Computed values

Compound  Symmetry  Method  Remark  Result  experiment
cubic CsMnInF6  F-43m  r2SCAN+U  -  theoretical band gap Eg 3.30 eV  -
tetragonal Cd2SiTe4  P-42m  HSEsol  -  volume per atom 32.8 Å3/atom  -
perovskite potassium magnesium hydride  -  DFT (r2SCAN)  -  calculated density 1.74 g/cm^3; ΔE vs. competing phases -17 meV per atom  -
tetragonal MgZrNi2Sb2  I-42d  DFT (r2SCAN)  -  calculated density 7.05 g/cm^3; ΔE vs. competing phases -81 meV per atom; cohesive energy of the solid 4.32 eV/atom  -
tetragonal Ca2Mn5Sn3  I4/mmm  DFT (r2SCAN)  -  calculated density 5.42 g/cm^3; cohesive energy of the solid 3.32 eV/atom; electronic density of states at the Fermi level N(EF) 0.546 per eV per atom  -
tetragonal TmNi4B4  P42/n  DFT (PBE)  4f moments left out  magnetic moment per atom 0.00 μB per atom  -
tetragonal AgCeNSe  P4/nmm  hybrid DFT (HSE06)  -  theoretical min. direct gap 1.62 eV  -
rhombohedral TlPt2O3  R-3m  DD-r2SCANH with spin-orbit coupling  -  DD-r2SCANH minimum direct gap minus fundamental gap 0.00 eV  -
hexagonal Ba3Ca3InBi2  P-62m  DFT (r2SCAN)  -  magnetic moment per atom 0.11 μB per atom  -
rhombohedral Li6Mo2O9  R-3m  DFT (r2SCAN)  -  volume per atom 13.3 Å3/atom  -
orthorhombic LuNiGe2  Immm  DFT (PBE)  -  calculated density 9.09 g/cm^3; ΔE vs. competing phases -29 meV per atom; cohesive energy of the solid 4.73 eV/atom; electronic density of states at the Fermi level N(EF) 0.37 per eV per atom  -
cubic BPS3  P213  hybrid DFT (HSE06)  -  theoretical band gap Eg 3.65 eV  -
orthorhombic NpFeB4  Pbam  DFT (r2SCAN)  -  volume per atom 9.7 Å3/atom  -
cubic TiFeSb  F-43m  DFT (r2SCAN)  -  calculated density 6.94 g/cm^3; ΔE vs. competing phases 22 meV per atom; cohesive energy of the solid 4.32 eV/atom; electronic density of states at the Fermi level N(EF) 0.40 per eV per atom  -
monoclinic vanadium sesquioxide  C2/m  DFT (r2SCAN)  -  calculated density 3.69 g/cm^3; ΔE vs. competing phases 168 meV per atom; cohesive energy of the solid 6.06 eV/atom; electronic density of states at the Fermi level N(EF) 0.27 per eV per atom  V2O3 (R-3c): density = 4.87 g/cm³ (293 K), cohesive energy = 6.2 eV per atom (heat of atomization of crystalline solid)
Cr2CCl2  P-3m1  r2SCAN+rVV10  -  theoretical smallest direct bandgap minus fundamental bandgap of an isolated layer 0.04 eV; monolayer ionization potential 5.64 eV; vacuum-level shift from one side of a freestanding layer to the other 0.00 eV; theoretical bulk-to-monolayer band-gap widening 0.09 eV; total magnetic moment per area of an isolated single layer 0 μB per nm²  -
orthorhombic Ni3O4  Cmmm  DFT (r2SCAN)  -  E_f -1.12 eV/atom  -
TaPtSi  P-62m  DFT (PBE)  -  E_f -0.67 eV/atom  -
triclinic MnTeO2F4  P-1  r2SCAN+U  -  calculated density 4.36 g/cm^3; ΔE vs. competing phases 79 meV per atom  -
orthorhombic SrPtSn  Pnma  DFT (r2SCAN)  -  calculated density 9.11 g/cm^3; ΔE vs. competing phases -36 meV per atom; cohesive energy of the solid 4.51 eV/atom; electronic density of states at the Fermi level N(EF) 0.39 per eV per atom  -
rock-salt EuSe  Fm-3m  r2SCAN+U, with Eu²⁺ and U = 5 eV  -  r2SCAN+U bandgap with 4f electrons treated as valence 0.78 eV  -
orthorhombic WRe2C  Pnma  DFT (r2SCAN)  -  E_f 0.16 eV/atom  -
EuSO4  I41/amd  DFT (r2SCAN)  -  maximum local moment m_max 6.78 μB; saturation magnetisation μ_0M_s 0.97 T; magnetic energy difference ΔE = E_other − EFM (lowest-energy other order) 1 meV per magnetic atom  -
cubic Li2EuCd  Fm-3m  DFT (r2SCAN)  -  maximum local moment m_max 6.99 μB; saturation magnetisation μ_0M_s 0.00 T; unsigned degree of spin polarisation at EF 0.0 %; magnetic energy difference ΔE = E_other − EFM (lowest-energy other order) -48.5 meV per magnetic atom  -